formula & symmetry & case & method & remark & result \\
\hline
hexagonal La2O3 & P-3m1 & Si on La's site next to interstitial O, charge 0, spin 1/2, about C1 symmetry, nucleus: O with 4 La at 2.31 to 2.54 Å, part of the defect, 5.75 Å from the atom with the most spin & hybrid DFT (HSE06) & this charge is never the stable one & isotropic part of the ¹⁷O hyperfine tensor 0.00 MHz; uniaxial hyperfine constant b of the oxygen-17 nucleus (A∥ = a + 2b) -0.07 MHz; eQV_zz/h at the ¹⁷O nucleus -1.18 MHz; asymmetry of the EFG tensor 0.10; net unpaired spin inside the atomic Voronoi polyhedron 0.000 electrons \\
Si(100)-(2×1), with one H on each dimer atom, after adding 5.1 HCl per nm² & - & one impact of a neutral 25 eV Ar atom, incident along the normal, aimed at a point 0.1 Å from the highest Si atom, on a line that passes 1.65 Å from Cl 1.1 Å above the top and 0.10 Å from Si at the top, slab at 0 K & r²SCAN molecular dynamics & one trajectory, not a mean & kinetic energy of the remaining atoms at the end of the simulation (588 fs) 3.31 eV; potential energy change at the end of the simulation (588 fs) 9.46 eV; energy dissipated by the damping representing the surrounding solid by the end of the 588 fs run 8.46 eV \\
gaseous AlEt3 & - & name: triethylaluminium & binary-encounter-Bethe (BEB) theory on G0W0 levels//ωB97X-D3(BJ) & not checked against measurements & Maxwell-averaged electron ionisation rate coefficient ⟨σv⟩ at T$_e$ = 2 eV 5.8e-16 m³/s; Maxwell-averaged electron ionisation rate coefficient ⟨σv⟩ at T$_e$ = 3 eV 4.7e-15 m³/s; Maxwell-averaged electron ionisation rate coefficient ⟨σv⟩ at T$_e$ = 5 eV 3.1e-14 m³/s; Maxwell-averaged electron ionisation rate coefficient ⟨σv⟩ at T$_e$ = 10 eV 1.6e-13 m³/s \\
surface reaction HCHO_ads → HCO_ads + H_ads on Ir(111) with 2.9 × 10¹⁴ cm⁻² of preadsorbed PF$_3$ & - & supercell area of 1.03 nm² & r²SCAN+rVV10//rev-vdW-DF2 & the same calculation in rev-vdW-DF2 missed its lab check on clean surfaces' barriers; the saddle is mainly another motion than the bond's breaking & E$_a$ from the adsorbed reactant 0.14 eV; reverse barrier height, E$_b$,rev, from products at infinite separation on the surface 0.82 eV \\
indium zinc oxide (amorphous, 1 In per 2 Zn) & - & O atom (bonded to 1 In and 3 Zn at 1.97 to 2.05 Å), sample 5, generated by quenching, no defect introduced & HSE06 on r²SCAN geometries & such values missed their lab check; a learned potential made the glass & ¹⁷O QCC (C_Q) -3.31 MHz \\
the reaction HCOOH* → COOH* + H* on Ru(0001) precovered with 3.1 Me-amd per nm² & - & 1.59 nm² cell, Me-amd: N,N'-dimethylacetamidinate & harmonic transition-state theory on rev-vdW-DF2 & this method missed its lab check on clean surfaces' barriers & log10 of the rate constant of the forward reaction in s⁻¹ at 200 °C 8.8; log10 of the rate constant of the forward reaction in s⁻¹ at 300 °C 9.3; log10 of the rate constant of the forward reaction in s⁻¹ at 400 °C 9.7; base-10 logarithm of the per-site reverse rate constant in s⁻¹ at 300 °C and unit coverages 2.4 \\
clean W(110) surface & - & C atom (bonded to 2 F and C, and to W of the surface; one of 2 alike) of intact adsorbed hexafluorobutadiene, areal coverage of 0.88 per square nanometer & r²SCAN ΔSCF on r²SCAN+rVV10 geometries & not checked against measurements; at best metastable, as a reacted form is lower & E$_B$(C 1s) + Φ(adsorbate-free surface) − E$_B$(C 1s, C bonded to 2 F and C in C$_4$F$_6$ gas) -3.75 eV; initial-state part of the C 1s XPS chemical shift relative to carbon with 2 F and one C as bonded neighbors in C$_4$F$_6$ vapor (work function of the surface before adsorption added) -0.86 eV; final-state contribution ΔE$_{final}$ to the C 1s BE shift from C bonded to 2 F and C in gaseous C$_4$F$_6$ (vacuum-referenced by adding the adsorbate-free surface's work function) -2.89 eV \\
reaction Si3H8* → SiH3SiH2* + SiH3* on Si-terminated PtSi(011) (axes b < a < c) precovered with 6.3 Cl per nm² & - & supercell area of 1.58 nm² & harmonic transition-state theory on r²SCAN+rVV10//rev-vdW-DF2 & the same calculation in rev-vdW-DF2 missed its lab check on clean surfaces' barriers; the surface itself rearranges & base-10 logarithm of the per-site reverse rate constant in s⁻¹ at 300 °C and unit coverages -4.1 \\
the reaction Al(CH3CH(CH2)CH3)2(Me-amd)* → Al(CH3CH(CH2)CH3)2* + Me-amd* on Al/Cu-terminated η2-CuAl(001) (axes b < c < a) & - & Me-amd: N,N'-dimethylacetamidinate & rev-vdW-DF2 & this method puts whole depositions too far uphill & reaction energy for separately adsorbed reactants and products -0.28 eV \\
a regular Si-O bond near the interface of HfO2/SiO2 on Si(110) & - & 1.0 Å into the amorphous SiO2 from interface 1, the upper (110) face of Si against SiO2, total charge 0, reaction: among the atoms of Si-O + H2, a step that breaks H-H and forms O-H and Si-H & DFT (r2SCAN) & one path at one site in one model; may include a change elsewhere in the stack; the reactants have a lower arrangement; not checked against measurements & energy change from the isolated neutral site and gaseous H$_2$ to the initial state 0.87 eV \\
gallium zinc oxide (amorphous, 1 Ga per 1 Zn) & - & O atom (bonded to 1 Ga and 2 Zn; 3.42 Å from the defect) at an O vacancy (charge +2; the missing O was bonded to 1 Ga and 3 Zn; nearest metals Ga at 2.2 Å, Zn at 2.7 Å, Zn at 2.8 Å, Zn at 2.8 Å and Zn at 3.1 Å) & DFT (r2SCAN) & such values missed their lab check; a learned potential made the glass; includes a lasting rearrangement of the glass & ¹⁷O QCC (C_Q) 3.65 MHz; asymmetry η$_Q$ of the quadrupole coupling tensor 0.55 \\
alpha-Al2O3 & R-3c & Ca on Al's site next to N on O's site, charge +1, spin 1/2, about C1 symmetry, nucleus: O with 1 N at 1.42 Å and 2 Al at 1.87 to 2.07 Å, 1.42 Å from the atom with the most spin & DD-PBE0 on HSE06 geometries & this charge is never the stable one & isotropic part of the ¹⁷O hyperfine tensor -9.87 MHz; uniaxial hyperfine constant b of the oxygen-17 nucleus (A∥ = a + 2b) -15.4 MHz; eQV_zz/h at the ¹⁷O nucleus -14.0 MHz; net unpaired spin inside the atomic Voronoi polyhedron 0.068 electrons \\
MoO$_2$Br$_2$ on the Si-terminated tetragonal MoSi$_2$(112) surface at an initial I coverage of 5.6 atoms/nm² & - & supercell area of 1.24 nm² & optB88-vdW//rev-vdW-DF2 & the same calculation in rev-vdW-DF2 missed its lab check on clean surfaces; the surface itself rearranges; the layer rearranges into a higher form than its reference, and a lower one may exist; an adsorbed state may be short-lived; the search may have missed a lower arrangement of the layer & change in adsorbate binding energy from the clean surface (positive = weakened, negative = strengthened) 0.61 eV \\
(111) surface of germanium with one Br atop every top-layer Ge atom & - & etch step (*Ge)2GeBr2 + HCl(g) → (*Ge)GeBr2Cl + *GeH (HCl breaking the Ge-Ge back bond; once the site has reacted with 1 Br2), 1.25 nm² supercell & HSE06-D3(BJ)//r²SCAN+rVV10 & r2SCAN+rVV10 missed its lab check on barriers; a barrierless path may exist; a higher saddle may lie on the way; an adsorbed atom starts beneath the surface; includes the strain of a crowded layer; other bonds change too; the path was followed in a higher electronic state; the saddle covers only a later part of the step & ΔE‡ relative to the initial state 1.08 eV; transition state energy with respect to the separated reactants -0.56 eV \\
hydroxylated (101) face of α-cristobalite SiO$_2$ with 4.9 OH nm⁻² present as single silanols & - & band of the O-H stretch of OH bonded to Hf and Si (one mode per cell) at the reacting site after the step O-H* + Hf(OiPr)4 → O-Hf(OiPr)3* + iPrOH, 1.6 nm² surface cell & DFT-PBEsol & not checked against measurements; another conformer than in r2SCAN+rVV10; the product may have lower forms; rough, from few k-points & integrated IR absorption intensity per cell, summed over both in-plane polarisations 210 km/mol \\
amorphous HfO$_2$ bearing 6.7 OH groups per square nanometer & - & Hf atom (in C7H11HfN; bonded to N and 5 C, and to 3 O of the surface) of the adsorbed product of the step O-H* + O-Hf(C5H5)(NMe2)2* → (O)2Hf(C5H5)(NMe2)* + HNMe2 (earlier: HfCp(NMe2)3 binds at O-H and loses NMe2 as HNMe2), areal coverage of 0.84 per square nanometer & r²SCAN ΔSCF on r²SCAN+rVV10 geometries & its lab check passed, but had no case like this; one small patch, and a learned potential made the glass; the product may have lower forms; less sure for a transition metal in a compound & Hf 4f7/2 binding energy shift relative to the substrate peak 0.05 eV; initial-state part of BE(Hf 4f7/2) − BE(substrate Hf 4f7/2) 0.00 eV; final-state contribution to the Hf 4f7/2 core-level shift relative to the substrate peak 0.05 eV \\
pristine InAs (110) facet & - & C atom (in CH3O; bonded to 3 H and O) of the adsorbed product of the step MeOH → OMe* + H* (MeOH dissociates at a bond to H), areal coverage of 0.64 per square nanometer & HSE06 ΔSCF on r²SCAN+rVV10 geometries & its lab check passed, but had no case like this; the product may have lower forms & C 1s BE (vs. E$_{vac}$ of the adsorbate-free surface, one-point calibration to experiment) 289.96 eV \\
amorphous In-Ga oxide (In:Ga = 1:5) & - & O atom (bonded to 3 Ga at 1.88 to 1.96 Å), defect-free, quenched sample 4 & DFT (r2SCAN) & such values missed their lab check; a learned potential made the glass & ¹⁷O QCC (C_Q) 6.78 MHz; asymmetry η$_Q$ of the quadrupole coupling tensor 0.04 \\
hafnon (HfSiO$_4$) & - & Al at the Si position adjacent to P at the Si position (AlSi–PSi), charge -1, spin 1/2, about C1 symmetry, nucleus: Al with 4 O at 1.72 to 1.73 Å, part of the defect, 3.75 Å from the atom with the most spin & hybrid DFT (HSE06) & this charge is never the stable one; the isotropic part lacks core polarization & smallest-magnitude principal component of A(²⁷Al) 0.31 MHz; intermediate-magnitude principal value of the ²⁷Al hyperfine tensor -0.40 MHz; principal ²⁷Al hyperfine coupling of largest magnitude -0.46 MHz \\
Si$_3$H$_8$ adsorbed on Si-terminated Mo$_3$Si(110) precovered with 7.4 Br per nm² & - & supercell area of 1.35 nm² & RPBE//rev-vdW-DF2 & the same calculation in rev-vdW-DF2 missed its lab check on clean surfaces; it may split as it lands; it binds differently on the clean surface & change in adsorbate binding energy from the clean surface (positive = weakened, negative = strengthened) 1.19 eV \\
H interstitial near where pseudomorphic Al$_{0.25}$Ga$_{0.75}$As meets the (001) face of GaAs & - & 2.8 Å into the Al0.25Ga0.75As from interface 1, bonded to 1 As + 1 Ga at charge +1, bonded to 1 Al at charge -1 & hybrid DFT (HSE06) & one site in one model & integrated spin density in charge state -1 0.00 Bohr magnetons; distance from the H atom to its nearest bonded neighbor, Al, in the -1 charge state 1.690 Å; net atomic charge on the H atom from IAO population analysis, charge state -1 -0.25 e \\
Mo(110)/w-Al$_{0.67}$Sc$_{0.33}$N(0001)/Mo(110) capacitor in short circuit & - & 8 cation planes thick, ordered alloy with zigzag chains of the rarer cation, bcc Mo strained to fit the film, abrupt single-domain model, polarized from bottom to top, with one N moved from the film's outermost layer into the electrode at the top interface, one per 83 Å², neutral cell, planes counted from the interface that the polarization points away from & r²SCAN+rVV10 & not checked against measurements & avg. cation Bader charge, cation plane no. 7 2.22 e; avg. cation Bader charge, cation plane no. 8 1.83 e \\
anatase TiO2 with 4 P for Ti and 1 Ti vacancy in 12 formula units & - & lowest arrangement found, stress-free, space group P1 & r²SCAN+rVV10 & not checked against measurements; the anatase cell is partly reconstructed & average Ti–ligand bond length 1.916 Å; minimum Ti bond distance d$_{min}$ 1.755 Å; Ti-site ECoN 5.2; maximum Ti displacement from the ideal position 0.98 Å; average P–ligand bond length 1.534 Å; minimum P bond distance d$_{min}$ 1.495 Å \\
amorphous Zr2Al2O7 & - & reaction Zr-O + HBr → Zr-Br + H-O of one molecule with one Zr-O bond, at one 2.17 Å bond picked as typical, with the attacked Zr bonded to 8 O, and the leaving O to 1 Al and 2 Zr at angles of 97° and 112° to the bond & r²SCAN+rVV10 & a learned potential made the glass; other bonds change too; the molecule splits at another bond first; the attacked bond doesn't fully break & change in zero-point energy on reaction (from the free molecule and the empty glass) 0.15 eV \\
h-BN & - & Cu at an interstitial site ($\mathrm{Cu_{i}}$) & G0W0@r²SCAN + r²SCAN+rVV10 relaxation energies & a lower state may be missing; less sure for a partly filled d or f shell; the host's gap may be too narrow; not converged with the cell's size; not checked against measurements & E(+1/0) - E$_{VBM}$ 4.62 eV; E(0/-1) - E$_{VBM}$ 4.87 eV \\
zinc-blende GaAs & - & Ga-on-As antisite adjacent to N at the As position (GaAs–NAs), charge 0, spin 1, about Cs symmetry, nucleus: Ga with 4 Ga at 2.44 to 2.59 Å, part of the defect and with the most spin & PBEsol on HSE06 geometries & the ground state is unsure; the isotropic part lacks core polarization & isotropic hyperfine parameter a(⁶⁹Ga) -18.6 MHz; anisotropic part (A∥ − a$_{iso}$)/2 of the ⁶⁹Ga hyperfine interaction -33.0 MHz \\
indium gallium oxide (amorphous, 2 In per 1 Ga) & - & In atom (bonded to 6 O; to 5 O without the defect; 2.72 Å from the defect) at an O vacancy holding one H (charge +1; as H on metal; the missing O was bonded to 2 In and 2 Ga; nearest metals Ga at 1.8 Å, Ga at 2.6 Å, In at 2.7 Å, Ga at 3.5 Å and Ga at 3.5 Å) & LAK on r²SCAN geometries & such values missed their lab check, which had only other elements; a learned potential made the glass; includes a lasting rearrangement of the glass & ¹¹⁵In quadrupolar coupling constant C_Q -399 MHz \\
amorphous In-Zn oxide (In:Zn = 5:1) & - & O atom (bonded to 4 In; 3.59 Å from the defect) at an O vacancy holding two H (charge +2; as one H on metal and a hydroxyl; the missing O was bonded to 3 In; nearest metals In at 1.9 Å, In at 2.2 Å, In at 2.7 Å, In at 3.1 Å and In at 3.3 Å) & DFT (r2SCAN) & not checked against measurements; a learned potential made the glass; without the cell's charged background, about 0.2 eV higher per unit of positive charge; with the core hole its sign may differ & initial-state ΔBE(O 1s) vs. the O mean in the defect-free film 0.24 eV; initial-state O 1s core-level binding energy shift relative to the same atom in the defect-free structure 0.05 eV \\
aqueous cleavage of the Si-H bond of SiH2(CH3)-H (a cluster model of hydrogen-rich SiC or SiCO) by HF & - & 3 extra explicit H2O, [etchant] = 1 M, direct route, no adduct & DLPNO-CCSD(T)/CBS//B3LYP-D4 plus ωB97M-V/SMD solvation & this method missed its lab check & free energy of the pre-reaction complex with respect to the isolated reactants at 25 °C 27.0 kJ/mol; ΔG$_{TS}$ relative to the free reactants at 25 °C (Si–F formed, Si–H broken, 4 H transferred) 110.2 kJ/mol; G(product complex) − G(separated reactants) at 25 °C -60.9 kJ/mol \\
reaction Rh(MeCp)(chd)* → Rh(cyclo[C(CH2)CHCHCHCH])(chd)* + H* on Rh(211) & - & chd: 1,3-cyclohexadiene & harmonic transition-state theory on optB88-vdW//rev-vdW-DF2 & the same calculation in rev-vdW-DF2 missed its lab check on barriers; an adsorbate's ring lies on the surface, and has nearly left its metal & log10 of the rate constant of the forward reaction in s⁻¹ at 200 °C 8.1; log10 of the rate constant of the forward reaction in s⁻¹ at 300 °C 8.9; log10 of the rate constant of the forward reaction in s⁻¹ at 400 °C 9.5 \\
amorphous In-Zn oxide (In:Zn = 1:1) & - & Zn atom (neighbours O at 1.96, 2.01 and 2.02 Å; H at 1.61 Å; nearest metal Zn at 2.78 Å; 1.61 Å from the defect) at an O vacancy holding one H (charge 0; as H on metal; the missing O was bonded to 1 In and 2 Zn; nearest metals Zn at 1.8 Å, Zn at 1.9 Å, In at 2.7 Å, Zn at 3.2 Å and Zn at 3.7 Å) & DFT (r2SCAN) & a learned potential made the glass; this form is never the stable one in HSE06 & integrated s spin density within the atom's PAW sphere 0.003 electrons; atomic p spin population (PAW sphere) 0.003 electrons; d contribution to the atomic spin moment inside the PAW sphere 0.002 electrons \\
amorphous 2:3:1 indium-gallium-zinc oxide & - & Zn atom (bonded to 4 O at 1.87 to 2.11 Å), sample 4, generated by quenching, no defect introduced & HSE06 on r²SCAN geometries & such values missed their lab check; a learned potential made the glass & ⁶⁷Zn quadrupole coupling constant (C_Q) 29.5 MHz \\